Si diffusing along a symmetric Σ5 (310)[001] tilt boundary in BCC molybdenum | RPBE (remark: the same calculation in r2SCAN missed its lab check) | energy penalty for substitutional occupancy by Si relative to its most stable state there 0.00 eV | ΔE_int for Si (interstitial or interstitialcy, relative to the most stable Si state there) 0.41 eV
Si transport along the Σ9 (221) symmetric [1-10]-tilt grain boundary in face-centered cubic Cu | RPBE (remark: the same calculation in r2SCAN missed its lab check) | energy penalty for substitutional occupancy by Si relative to its most stable state there 0.00 eV | energy of the Si_Cu–v_Cu pair above the most favourable Si configuration there 0.43 eV | ΔE_int for Si (interstitial or interstitialcy, relative to the most stable Si state there) 0.57 eV
Si diffusion along the Σ9 (221)[1-10] symmetric tilt grain boundary in fcc Al | RPBE (remark: the same calculation in r2SCAN missed its lab check) | energy penalty for substitutional occupancy by Si relative to its most stable state there 0.00 eV | energy of the Si_Al–v_Al pair above the most favourable Si configuration there 0.37 eV | ΔE_int for Si (interstitial or interstitialcy, relative to the most stable Si state there) 0.19 eV